| crystal | system | method | remark | result |
|---|---|---|---|---|
| bromine-covered silicon (001) 2×1 surface | reaction H(g) + Br* → HBr(g) (abstraction by a radical) at a surface Si atom, 2.36 nm² surface cell | transition-state theory on RPBE//r²SCAN+rVV10 | r2SCAN+rVV10 missed its lab check on barriers | log10 of the rate of crossing the barrier in s⁻¹ (from the gas at 1 Torr, per free site, 400 °C) 4.9; log10 of the rate of crossing the barrier in s⁻¹ (from the gas at 1 Torr, per free site, 600 °C) 5.1; log10 of the rate of crossing the barrier in s⁻¹ (from the gas at 1 Torr, per free site, 800 °C) 5.3; log10 of the rate of crossing the barrier in s⁻¹ (from the gas at 1 Torr, per free site, 1000 °C) 5.4 |
| Al<sub>0.25</sub>Ga<sub>0.75</sub>N(0001) surface with spectator H adatoms away from the reaction site | reaction NH3(g) + CH3* → NH2* + CH4(g) (exchange with a surface group; the molecule's H atom bonds to the surface group's C atom, and the rest of the molecule stays on the surface) at a surface Ga atom, θ_H = 0.75 ML, neighbouring Ga site occupied by H, cell area 1.04 nm² | transition-state theory on r²SCAN+rVV10 | not checked against measurements; one random arrangement of the alloy | log10 of the rate of crossing the barrier in s⁻¹ (from the gas at 1 Torr, per free site, 700 °C) 4.6; log10 of the rate of crossing the barrier in s⁻¹ (from the gas at 1 Torr, per free site, 900 °C) 4.2; log10 of the rate of crossing the barrier in s⁻¹ (from the gas at 1 Torr, per free site, 1100 °C) 3.9; log10 of the rate constant of crossing the barrier in s⁻¹ (from the adsorbed state, 700 °C) 5.7; log10 of the rate constant of crossing the barrier in s⁻¹ (from the adsorbed state, 900 °C) 6.9; log10 of the rate constant of crossing the barrier in s⁻¹ (from the adsorbed state, 1100 °C) 7.8 |
| α-cristobalite SiO2(101) with 4.9 single silanols per nm² | etch step (*O)3Si(OH) + SF4(g) → (*O)3SiF + SF3(OH)(g) (SF4 replacing OH), 1.63 nm² cell | transition-state theory on r²SCAN+rVV10 | this method missed its lab check on barriers | log10 of the rate of crossing the barrier in s⁻¹ (from the gas at 1 Torr, per free site, 25 °C) -7.4; log10 of the rate of crossing the barrier in s⁻¹ (from the gas at 1 Torr, per free site, 250 °C) -4.1; log10 of the rate of crossing the barrier in s⁻¹ (from the gas at 1 Torr, per free site, 600 °C) -2.2; log10 of the rate constant of crossing the barrier in s⁻¹ (from the adsorbed state, 25 °C) -4.2; log10 of the rate constant of crossing the barrier in s⁻¹ (from the adsorbed state, 250 °C) 2.2; log10 of the rate constant of crossing the barrier in s⁻¹ (from the adsorbed state, 600 °C) 5.6 |
| bromine-passivated Ge(100)-2×1 surface with one bromine atom on each dimer atom | etch step (*Ge)2(*GeBr)GeBr + HBr(g) → (*Ge)2GeBr2 + *GeHBr (HBr breaking the Ge-Ge dimer bond), 1.28 nm² surface cell | transition-state theory on HSE06-D3(BJ)//r²SCAN+rVV10 | r2SCAN+rVV10 missed its lab check on barriers | log10 of the rate of crossing the barrier in s⁻¹ (from the gas at 1 Torr, per free site, 25 °C) -24.3; log10 of the rate of crossing the barrier in s⁻¹ (from the gas at 1 Torr, per free site, 250 °C) -12.7; log10 of the rate of crossing the barrier in s⁻¹ (from the gas at 1 Torr, per free site, 600 °C) -6.3; log10 of the rate constant of crossing the barrier in s⁻¹ (from the adsorbed state, 25 °C) -19.2; log10 of the rate constant of crossing the barrier in s⁻¹ (from the adsorbed state, 250 °C) -6.2 |
| Si(001)-(2×1) with SB steps having rebonded edges and H passivation away from the reaction site | reaction SiH2Cl2(g) → SiH2Cl* + Cl* (dissociative adsorption) at two neighbouring rebonded atoms at a step's foot (bare Ge and bare Ge), 4.73 nm² surface cell | transition-state theory on r²SCAN+rVV10 | this method missed its lab check on barriers | log10 of the rate of crossing the barrier in s⁻¹ (from the gas at 1 Torr, per free site, 400 °C) 2.8; log10 of the rate of crossing the barrier in s⁻¹ (from the gas at 1 Torr, per free site, 600 °C) 2.5; log10 of the rate of crossing the barrier in s⁻¹ (from the gas at 1 Torr, per free site, 800 °C) 2.4; log10 of the rate of crossing the barrier in s⁻¹ (from the gas at 1 Torr, per free site, 1000 °C) 2.3; log10 of the rate constant of crossing the barrier in s⁻¹ (from the adsorbed state, 400 °C) 10.8; log10 of the rate constant of crossing the barrier in s⁻¹ (from the adsorbed state, 600 °C) 11.0 |
| otherwise H-covered 4H-SiC(0001) with bilayer steps | reaction C2H4(g) → C2H4* (addition to dangling bonds; one C atom bonds to each site) at an atom of a step's edge and the lower terrace's nearest (bare C and bare Si), 2.62 nm² cell | transition-state theory on rev-vdW-DF2//r²SCAN+rVV10 | r2SCAN+rVV10 missed its lab check on barriers | log10 of the rate of crossing the barrier in s⁻¹ (from the gas at 1 Torr, per free site, 1100 °C) 3.1; log10 of the rate of crossing the barrier in s⁻¹ (from the gas at 1 Torr, per free site, 1350 °C) 3.2; log10 of the rate of crossing the barrier in s⁻¹ (from the gas at 1 Torr, per free site, 1600 °C) 3.3 |
| hydroxylated m-ZrO<sub>2</sub>(001) [7.5 bridging OH nm⁻²] | etch step *Zr + *OH + HF(g) → *Zr-F + H2O(g) (HF turning OH into H2O), 1.07 nm² surface cell | transition-state theory on HSE06-D3(BJ)//r²SCAN+rVV10 | not checked against measurements; the products lie above the transition state | log10 of the rate of crossing the barrier in s⁻¹ (from the gas at 1 Torr, per free site, 600 °C) 4.3; log10 of the rate constant of crossing the barrier in s⁻¹ (from the adsorbed state, 25 °C) 11.5; log10 of the rate constant of crossing the barrier in s⁻¹ (from the adsorbed state, 250 °C) 11.7; log10 of the rate constant of crossing the barrier in s⁻¹ (from the adsorbed state, 600 °C) 11.8 |
| GaAs(100)-(2×2), ending in As dimers with one H each | etch step *AsH + HF(g) → F (on 2 Ga) + *AsH-H (HF splitting its H-F bond), 1.28 nm² surface cell | transition-state theory on r²SCAN+rVV10 | not checked against measurements | log10 of the rate of crossing the barrier in s⁻¹ (from the gas at 1 Torr, per free site, 25 °C) -5.4; log10 of the rate of crossing the barrier in s⁻¹ (from the gas at 1 Torr, per free site, 250 °C) -1.9; log10 of the rate of crossing the barrier in s⁻¹ (from the gas at 1 Torr, per free site, 600 °C) 0.1; log10 of the rate constant of crossing the barrier in s⁻¹ (from the adsorbed state, 25 °C) -1.4; log10 of the rate constant of crossing the barrier in s⁻¹ (from the adsorbed state, 250 °C) 4.1; log10 of the rate constant of crossing the barrier in s⁻¹ (from the adsorbed state, 600 °C) 7.0 |
| clean Si(001)-(2×1) with one Ga atom in the nearest equivalent top-layer site not bonded to the reaction site | reaction SiH2Cl2(g) → SiHCl2* + H* (dissociative adsorption) at the two atoms of one dimer (bare Si and bare Si), 2.36 nm² surface cell | transition-state theory on rev-vdW-DF2//r²SCAN+rVV10 | r2SCAN+rVV10 missed its lab check on barriers | log10 of the rate of crossing the barrier in s⁻¹ (from the gas at 1 Torr, per free site, 400 °C) 1.8; log10 of the rate of crossing the barrier in s⁻¹ (from the gas at 1 Torr, per free site, 600 °C) 1.7; log10 of the rate of crossing the barrier in s⁻¹ (from the gas at 1 Torr, per free site, 800 °C) 1.7; log10 of the rate of crossing the barrier in s⁻¹ (from the gas at 1 Torr, per free site, 1000 °C) 1.7; log10 of the rate constant of crossing the barrier in s⁻¹ (from the adsorbed state, 400 °C) 8.8; log10 of the rate constant of crossing the barrier in s⁻¹ (from the adsorbed state, 600 °C) 9.5 |
| amorphous InGaZnO<sub>4</sub> surface bearing 6.9 OH groups per nm² | reaction O-GaMe2* + H2O → O-GaMe(OH)* + CH4 (co-reactant's ligand exchange; following O-H* + GaMe3 → O-GaMe2* + CH4; the grafted Ga is bonded to two O of the surface), 1.16 nm² surface cell | transition-state theory on r²SCAN+rVV10 | this method missed its lab check on barriers; a lower path may exist; one patch of a glass that a learned potential made; other bonds change too; the barrier may be largely the molecule's release from another site | log10 of the rate of crossing the barrier in s⁻¹ (from the gas at 1 Torr, per free site, 200 °C) -2.3; log10 of the rate of crossing the barrier in s⁻¹ (from the gas at 1 Torr, per free site, 300 °C) -1.6; log10 of the rate of crossing the barrier in s⁻¹ (from the gas at 1 Torr, per free site, 400 °C) -1.1; log10 of the rate constant of crossing the barrier in s⁻¹ (from the adsorbed state, 100 °C) -5.5; log10 of the rate constant of crossing the barrier in s⁻¹ (from the adsorbed state, 200 °C) -1.7; log10 of the rate constant of crossing the barrier in s⁻¹ (from the adsorbed state, 300 °C) 0.8 |
| non-crystalline Al<sub>2</sub>O<sub>3</sub> with 7.2 F atoms per square nanometre | ligand transfer F* + SiCl3(CH3) → Cl* + SiFCl2(CH3), which hands Cl to a top Al atom (originally bonded to 2 O and 2 F), 1.11 nm² surface cell | transition-state theory on r²SCAN+rVV10 | this method missed its lab check on barriers; one patch of a glass that a learned potential made; the barrier may be largely the molecule's release from another site; the surface is metastable, as it has a lower form | log10 of the rate of crossing the barrier in s⁻¹ (from the gas at 1 Torr, per free site, 150 °C) -0.5; log10 of the rate of crossing the barrier in s⁻¹ (from the gas at 1 Torr, per free site, 250 °C) -0.3; log10 of the rate of crossing the barrier in s⁻¹ (from the gas at 1 Torr, per free site, 350 °C) -0.2; log10 of the rate constant of crossing the barrier in s⁻¹ (from the adsorbed state, 150 °C) 3.6; log10 of the rate constant of crossing the barrier in s⁻¹ (from the adsorbed state, 250 °C) 5.1; log10 of the rate constant of crossing the barrier in s⁻¹ (from the adsorbed state, 350 °C) 6.2 |
| unmodified (001) face of monoclinic-phase WO<sub>3</sub> | etch step COF2(g) → COF (on 1 O) + F (on 1 W) (COF2 breaking its C-F bond), 1.08 nm² surface cell | transition-state theory on RPBE//r²SCAN+rVV10 | not checked against measurements; a higher saddle may lie on the way | log10 of the rate of crossing the barrier in s⁻¹ (from the gas at 1 Torr, per free site, 25 °C) -27.0; log10 of the rate of crossing the barrier in s⁻¹ (from the gas at 1 Torr, per free site, 250 °C) -15.2; log10 of the rate of crossing the barrier in s⁻¹ (from the gas at 1 Torr, per free site, 600 °C) -8.7 |
| β-Si3N4(0001) with 6.0 NH2 and 6.0 NH per nm² | etch step (*N)2(*NH)Si(OH) + HCOOH(g) → (*N)(*NH)Si(OCHO)(OH) + *NH (HCOOH breaking the Si-N back bond (to *N)), 1.50 nm² cell | transition-state theory on HSE06-D3(BJ)//r²SCAN+rVV10 with a CCSD(T) cluster correction | r2SCAN+rVV10 missed its lab check on barriers; a higher saddle may lie on the way | log10 of the rate of crossing the barrier in s⁻¹ (from the gas at 1 Torr, per free site, 25 °C) -21.9; log10 of the rate of crossing the barrier in s⁻¹ (from the gas at 1 Torr, per free site, 250 °C) -12.2; log10 of the rate of crossing the barrier in s⁻¹ (from the gas at 1 Torr, per free site, 600 °C) -6.8; log10 of the rate constant of crossing the barrier in s⁻¹ (from the adsorbed state, 25 °C) -21.3; log10 of the rate constant of crossing the barrier in s⁻¹ (from the adsorbed state, 250 °C) -6.9; log10 of the rate constant of crossing the barrier in s⁻¹ (from the adsorbed state, 600 °C) 0.8 |
| bare amorphous HfO<sub>2</sub> surface | etch step CH2F2(g) → CH2F (on 1 Hf and 1 O) + F (on 1 Hf) (CH2F2 breaking its C-F bond), 1.19 nm² surface cell | transition-state theory on r²SCAN+rVV10 | not checked against measurements; one patch of a glass that a learned potential made | log10 of the rate of crossing the barrier in s⁻¹ (from the gas at 1 Torr, per free site, 250 °C) 3.7; log10 of the rate of crossing the barrier in s⁻¹ (from the gas at 1 Torr, per free site, 600 °C) 3.0; log10 of the rate constant of crossing the barrier in s⁻¹ (from the adsorbed state, 25 °C) 1.3; log10 of the rate constant of crossing the barrier in s⁻¹ (from the adsorbed state, 250 °C) 6.0; log10 of the rate constant of crossing the barrier in s⁻¹ (from the adsorbed state, 600 °C) 8.5 |